Calculated properties

Formula	Symmetry	System	Functional	Remark	Result
Y2InN	Cmcm	-	DFT (r2SCAN)	-	cell parameter a 3.529 Å; lattice constant b 19.18 Å; c-axis lattice parameter 4.837 Å; theoretical density 6.220 g/cm3; ⟨d_NN⟩ 2.551 Å; closest atom–atom distance 2.421 Å
Ti5Si	Cmmm	substitutional Mn impurity at the Ti site (Mn_{Ti}) (site 1 of 3), substituted fraction x = 1/30	DFT (r2SCAN)	-	cell parameter a 4.020 Å; lattice constant b 11.86 Å; c-axis lattice parameter 3.993 Å; mean dopant–neighbour distance over the 12 closest atoms 2.740 Å; relative variation of the volume per atom -1.549 %
CuRhF6	P-31c	substitutional O impurity at the F site (O_{F}), doped with 8.33% oxygen	DFT (r2SCAN)	doubtful: the cells may differ in a second way, such as a distortion that only some of them made, so their differences needn't come from the stated change	cell parameter a 4.843 Å; c-axis lattice parameter 9.153 Å; mean dopant–neighbour distance over the 2 closest atoms 1.821 Å; relative variation of the volume per atom 2.964 %
AuAl	Pnma	substitutional Tl impurity at the Al site (Tl_{Al}), doped with 12.5% thallium	DFT (r2SCAN)	-	cell parameter a 6.433 Å; lattice constant b 3.514 Å; c-axis lattice parameter 6.348 Å; mean dopant–neighbour distance over the 8 closest atoms 2.939 Å; relative variation of the volume per atom 3.901 %
YScB4	P6/mmm	substitutional Zr impurity at the Y site (Zr_{Y}), substituted fraction x = 1/9	DFT (r2SCAN)	-	cell parameter a 3.208 Å; c-axis lattice parameter 7.378 Å; mean dopant–neighbour distance over the 12 closest atoms 2.658 Å; relative variation of the volume per atom -0.906 %
TaW3N4	P-6m2	-	DFT (r2SCAN)	-	cell parameter a 2.877 Å; c-axis lattice parameter 11.52 Å; theoretical density 15.85 g/cm3; ⟨d_NN⟩ 2.189 Å; closest atom–atom distance 2.174 Å
MoRuAl4	Cmmm	substitutional Ga impurity at the Al site (Ga_{Al}) (next to 9 Al, 2 Mo and 3 Ru), substituted fraction x = 1/24	DFT (r2SCAN)	-	cell parameter a 4.518 Å; lattice constant b 8.489 Å; c-axis lattice parameter 4.522 Å; mean dopant–neighbour distance over the 14 closest atoms 2.850 Å; relative variation of the volume per atom 0.015 %
YSc2Pt9	P4/mmm	substitutional Mn impurity at the Sc site (Mn_{Sc}), substituted fraction x = 1/4	DFT (r2SCAN)	-	cell parameter a 4.014 Å; c-axis lattice parameter 12.00 Å; mean dopant–neighbour distance over the 12 closest atoms 2.799 Å; relative variation of the volume per atom -0.684 %
Ga7PAs4Sb2	Imm2	substitutional Si impurity at the As site (Si_{As}) (site 4 of 4), substituted fraction x = 1/8	DFT (r2SCAN)	-	cell parameter a 4.074 Å; lattice constant b 4.074 Å; c-axis lattice parameter 40.43 Å; mean dopant–neighbour distance over the 4 closest atoms 2.399 Å; relative variation of the volume per atom -0.212 %
Sc2SbS	Pnma	-	DFT (r2SCAN)	-	cell parameter a 6.703 Å; lattice constant b 4.001 Å; c-axis lattice parameter 13.23 Å; theoretical density 4.563 g/cm3; ⟨d_NN⟩ 2.649 Å; closest atom–atom distance 2.531 Å
CdHg2Zn2S5	R3m	-	DFT (r2SCAN)	-	cell parameter a 4.006 Å; c-axis lattice parameter 50.06 Å
K3WO3F3	R3	substitutional S impurity at the O site (S_{O}), substituted fraction x = 1/9	hybrid DFT (HSE06)	-	cell parameter a 6.275 Å; c-axis lattice parameter 15.83 Å; ⟨d_NN⟩ at the dopant site 2.257 Å; relative variation of the volume per atom 3.866 %